Calculated properties

orthorhombic Mo10RuFe4 [Amm2, #38] by DFT-PBE => calculated E_CBM − E_VBM over the mesh k-points only (may exceed the true Eg, taken as 0 if below 0.1 eV) 0.00 eV
orthorhombic Lu4CoSn8 [Pmm2, #25] by DFT-PBE => calculated E_CBM − E_VBM over the mesh k-points only (may exceed the true Eg, taken as 0 if below 0.1 eV) 0.00 eV
tetragonal PbCoF4 [I4/mcm, #140] by DFT-r2SCAN => calculated E_CBM − E_VBM over the mesh k-points only (may exceed the true Eg, taken as 0 if below 0.1 eV) 1.74 eV
tetragonal CsRb2FeF5 [P4/mbm, #127] by DFT-r2SCAN => calculated E_CBM − E_VBM over the mesh k-points only (may exceed the true Eg, taken as 0 if below 0.1 eV) 2.17 eV
monoclinic MgMnGeO5 [C2/c, #15] by PBE+U => calculated E_CBM − E_VBM over the mesh k-points only (may exceed the true Eg, taken as 0 if below 0.1 eV) 0.92 eV
rhombohedral Sr3ScCrO6 [R-3c, #167] by PBE+U => calculated E_CBM − E_VBM over the mesh k-points only (may exceed the true Eg, taken as 0 if below 0.1 eV) 3.58 eV
monoclinic IrFe7O12 [C2/m, #12] by DFT-r2SCAN => calculated E_CBM − E_VBM over the mesh k-points only (may exceed the true Eg, taken as 0 if below 0.1 eV) 0.00 eV
RbSrCrO3 [Cmce] by PBE+U => calculated E_CBM − E_VBM over the mesh k-points only (may exceed the true Eg, taken as 0 if below 0.1 eV) 1.75 eV
orthorhombic Ag2Tl3MnF9 [Pmc2_1, #26] by PBE+U => calculated E_CBM − E_VBM over the mesh k-points only (may exceed the true Eg, taken as 0 if below 0.1 eV) 0.64 eV
KBiV2O6 [P4mm] by PBE+U => calculated E_CBM − E_VBM over the mesh k-points only (may exceed the true Eg, taken as 0 if below 0.1 eV) 2.00 eV
monoclinic LiCo2P2O8 [C2, #5] by DFT-r2SCAN => calculated E_CBM − E_VBM over the mesh k-points only (may exceed the true Eg, taken as 0 if below 0.1 eV) 0.00 eV
monoclinic BaCoGe2O6 [C2/c, #15] by DFT-r2SCAN => calculated E_CBM − E_VBM over the mesh k-points only (may exceed the true Eg, taken as 0 if below 0.1 eV) 1.76 eV